Computed values

[PET-OMAD-S (machine-learned potential)] (010)-oriented orthorhombic Ta3W2Mo3 surface (space group Immm), 4.5-Å-thick slab: surface energy σ = 3.01 J/m^2
[HSE12s] Ca2RuH6 (space group Fm-3m), (111) surface, 8.2 Å film (remark: doubtful: it includes the strain energy of another functional's geometry): surface energy σ = 0.56 J/m^2
[r2SCAN+SOC] (10-10)-oriented rhombohedral ThNF surface (space group R-3m), 3.4-Å-thick slab: surface energy σ = 1.35 J/m^2
[PBEsol] PtAg2 (space group P-3m1), (10-11) surface, 4.6 Å film: surface energy σ = 1.63 J/m^2
[rev-vdW-DF2] (100)-oriented tetragonal PbSn4SeTe4 surface (space group I4/mmm), 4.4-Å-thick slab (remark: doubtful: it includes the strain energy of another functional's geometry): surface energy σ = 0.31 J/m^2
[PBEsol] (0001)-oriented rhombohedral La2Pd6P surface (space group R-3m), 22.6-Å-thick slab: surface energy σ = 1.13 J/m^2
[HISS] Au12Ge (space group Im-3), (001) surface, 7.7 Å film (remark: doubtful: it includes the strain energy of another functional's geometry): surface energy σ = 0.89 J/m^2
[r2SCAN] (100)-oriented orthorhombic La3Ni surface (space group Pnma), 10.5-Å-thick slab: surface energy σ = 0.92 J/m^2
[r2SCAN+SOC] (010)-oriented monoclinic ScBiS2 surface (space group C2/c), 7.3-Å-thick slab (remark: doubtful: it includes the strain energy of another functional's geometry): surface energy σ = 0.53 J/m^2
[LDA] TiPt2 (space group Immm), (010) surface, 7.5 Å film (remark: doubtful: it includes the strain energy of another functional's geometry): surface energy σ = 3.16 J/m^2
[PBEsol] (110)-oriented tetragonal Y4AuAl3 surface (space group P4/mmm), 7.6-Å-thick slab: surface energy σ = 1.23 J/m^2
[optB88-vdW] (110)-oriented CsCl-type OsAl surface, 12.7-Å-thick slab: surface energy σ = 2.58 J/m^2